DFT results

Crystal; Space group; Case; Method; Remark; Highest spin magnetic moment among all atomic sites [Bohr magnetons]
H2CrO2; Cmc21; sheet, 2 layers; r2SCAN+rVV10; not the ground state; 3.017
Ga₅AlPAs₅; Pm, No. 6; neutral As antisite on the Ga site (site 5 of 5), calculated in a cell of 24 atoms; DFT-r2SCAN; -; 0.001
L11 NiCu; R-3m, No. 166; -; DFT-PBEsol; -; 0.000
EuOs4Sb12; Im-3; -; DFT-PBE; -; 6.804